Computed values

Task: estimate the DFT-r2SCAN result for trigonal Au<sub>2</sub>In<sub>2</sub>Sb (P-3m1) (uniaxial ε_[11-20] = -4.5%, ε<sub>⊥</sub> = 0).
Answer: DOS within ~0.2 eV of E<sub>F</sub> 0.349 states/eV per atom

Task: estimate the DFT-HSE06 result for orthorhombic La<sub>2</sub>Ir<sub>2</sub>Ag (Immm) (at the lattice parameters of La<sub>2</sub>Ir<sub>2</sub>Cu).
Answer: theoretical band gap E<sub>g</sub> 0.00 eV

Q: What does DFT (LDA) give for rhombohedral SrBa<sub>3</sub>S<sub>4</sub> (R-3m)?
A: The formation enthalpy is -2.46 eV atom⁻¹.

Q: What does DFT-PBEsol give for Mg4TaNbN6 (Cm)?
A: The electron effective mass is 0.93 m₀.

Task: estimate the CAM-B3LYP result for rhombohedral Zn<sub>3</sub>InAlSe<sub>5</sub>S (R3) (remark: doubtful: it includes the strain energy of another functional's geometry).
Answer: mixing enthalpy with respect to R3 Zn<sub>3</sub>InAlSe<sub>6</sub> and R3 Zn<sub>3</sub>InAlS<sub>6</sub> 6.906 meV per atom

Q: What does DFT-PBEsol give for tetragonal Ga<sub>4</sub>NP<sub>2</sub>As (P-4m2)?
A: The theoretical E<sub>g</sub>^dir is 0.232 eV.

Q: What does DFT-r2SCAN give for tetragonal BeMgGeTe<sub>4</sub> (I-4)?
A: The volume is 30.5 Å^3/atom.

Q: What does DFT-PBEsol give for hexagonal AgLaSn (P6<sub>3</sub>/mmc)?
A: The DOS within ~0.2 eV of E<sub>F</sub> is 0.331 states/eV per atom, the direction-averaged Drude plasma frequency is 2.353 eV, the in-plane Drude plasma frequency is 2.665 eV, the ħω_p,c is 1.550 eV, the bulk resistivity × MFP, directional mean is 41.54 10⁻¹⁶ Ω m² and the in-plane ρλ product is 35.45 10⁻¹⁶ Ω m².

Q: What does PET-OMat-S (machine-learned potential) give for Al3W2Mo (P2/m)?
A: The volume is 15.8 Å^3/atom.

Q: What does r2SCAN+D3(BJ)-ATM give for monoclinic ScSbTi<sub>4</sub>O<sub>11</sub> (Cm)?
A: The volume is 11.9 Å^3/atom.

Task: estimate the DFT-PBEsol result for monoclinic Ba<sub>2</sub>SrMgZn<sub>2</sub>Se<sub>6</sub> (C2/m).
Answer: hole effective mass (harmonic mean over directions) 0.515 m₀, Voigt–Reuss–Hill shear modulus 20.84 GPa, VRH Young's modulus 51.26 GPa, Poisson's ratio (Voigt–Reuss–Hill average) 0.230 and speed of sound (longitudinal, polycrystalline) 3.402 km/s

Q: What does PET-MAD-S 1.6 (machine-learned potential) give for Sc2InN3 (I4/mmm) (+0.75% biaxial strain in the (001) plane)?
A: The volume is 11.9 Å^3/atom.

Q: What does PET-OMat-S (machine-learned potential) give for tetragonal ZrAuGa<sub>2</sub> (P4/mmm) (remark: without LO-TO splitting)?
A: The highest optical phonon frequency at Γ is 214 cm-1.

Task: estimate the DFT-HSE06 result for tetragonal Co<sub>2</sub>PdPt<sub>5</sub> (I4/mmm) (uniaxial strain ε = +2.4% along [001]).
Answer: net magnetic moment μ 0.88 μB/atom

Task: estimate the DFT-r2SCAN result for CaZnP (C2/m) (+1% uniaxial strain along [010]) (remark: without LO-TO splitting).
Answer: highest optical phonon frequency at Γ 287 cm-1

Task: estimate the CHGNet 0.3.0 (machine-learned potential) result for beta-magnesium silver antimonide (under biaxial strain of +1.5% in the (100) plane) (remark: without LO-TO splitting).
Answer: highest optical phonon frequency at Γ 108 cm-1

Q: What does DFT-PBEsol give for tetragonal Nb<sub>2</sub>TiNi (P4mm) (remark: without LO-TO splitting)?
A: The highest optical phonon frequency at Γ is 256 cm-1.

Task: estimate the MACE-MPA-0 (machine-learned potential) result for hexagonal CaZnSi (P6<sub>3</sub>/mmc).
Answer: volume 21.3 Å^3/atom

Task: estimate the DFT-PBEsol result for wurtzite ZnO (P63mc) (-0.8% biaxial strain in the (10-10) plane).
Answer: theoretical E<sub>g</sub>^dir 0.721 eV
When unstrained ZnO (P63mc) is measured, the band gap is 3.37 eV (300 K).

Task: estimate the MACE-MPA-0 (machine-learned potential) result for rhombohedral Ti<sub>2</sub>Zn<sub>2</sub>C (R-3m).
Answer: Voigt–Reuss–Hill shear modulus 41.83 GPa, VRH Young's modulus 110.9 GPa, elastic stiffness coefficient c<sub>11</sub> 182.2 GPa, elastic stiffness coefficient c<sub>12</sub> 70.63 GPa, elastic stiffness coefficient c<sub>13</sub> 62.31 GPa and elastic stiffness coefficient c<sub>33</sub> 198.2 GPa

Q: What does DFT-r2SCAN give for rhombohedral Mg<sub>2</sub>Cd<sub>5</sub>Se<sub>2</sub>Te<sub>5</sub> (R3m)?
A: The lattice constant a is 4.528 Å, the c lattice constant is 77.50 Å, the density is 5.093 g/cm³ and the average nearest-neighbor distance is 2.744 Å.

Task: estimate the vdW-DF3-opt2 result for monoclinic NiCu<sub>2</sub> (C2/m) (at the lattice parameters of PtCu<sub>2</sub>) (remark: doubtful: the average over energy may be far from the value at the Fermi level itself, and can even change the other way).
Answer: DOS within ~0.2 eV of E<sub>F</sub> 0.908 states/eV per atom

Task: estimate the DFT-r2SCAN result for HgZn4Se2Te3 (R3m) (-2.4% uniaxial strain along [11-20]).
Answer: E<sub>strain</sub> 3.143 meV per atom and uniaxial tensile stress (negative in compression) -1.546 GPa

Q: What does PET-OMAD-S (machine-learned potential) give for monoclinic Si<sub>4</sub>Ge<sub>3</sub>Sn (Cm) (under biaxial strain of -2% in the (001) plane)?
A: The volume is 22.7 Å^3/atom.

Task: estimate the DFT-PBEsol result for tetragonal BaSr<sub>2</sub>MgAg<sub>2</sub> (I4mm).
Answer: volume 31.7 Å^3/atom

Q: What does r2SCAN+D4 give for enargite-type copper thiophosphate?
A: The ε<sub>∞</sub> (isotropic average) is 8.653 and the zero-frequency electronic refractive index (directional average) is 2.942.

Task: estimate the PET-MAD-S 1.6 (machine-learned potential) result for tetragonal Sc<sub>3</sub>InAlN<sub>5</sub> (I4mm) (remark: without LO-TO splitting).
Answer: highest optical phonon frequency at Γ 782 cm-1

Q: What does HSE06+D3(BJ) give for HfTiSe4 (P2/m) (at 4 GPa)?
A: The volume is 20.4 Å^3/atom.

Task: estimate the DFT-PBEsol result for Rb3NbSe3Te (R3m).
Answer: formation enthalpy -0.99 eV atom⁻¹

Task: estimate the DFT-PBEsol result for monoclinic Ru<sub>2</sub>Co<sub>2</sub>Ni (P2/m) (under biaxial strain of -2% in the (001) plane).
Answer: DOS within ~0.2 eV of E<sub>F</sub> 1.229 states/eV per atom, spin polarisation in the vicinity of the Fermi level -25.15 %, largest on-site spin moment 1.732 μB, E<sub>strain</sub> 18.05 meV per atom and average in-plane normal stress (+ tensile, − compressive) -12.94 GPa

Task: estimate the r2SCAN+D3(BJ) result for orthorhombic CsRbK<sub>2</sub>Zn<sub>2</sub>O<sub>4</sub> (Amm2).
Answer: volume 22.2 Å^3/atom

Task: estimate the rMS-RPBEl result for B20-type manganese monogermanide.
Answer: net magnetic moment μ 1.13 μB/atom
When MnGe (P213) is measured, the saturation moment per atom is 0.95 μB (B20, in a saturating field, 5 K, approximate; field-induced technical saturation above about 13 T, helimagnet, magnetization curves).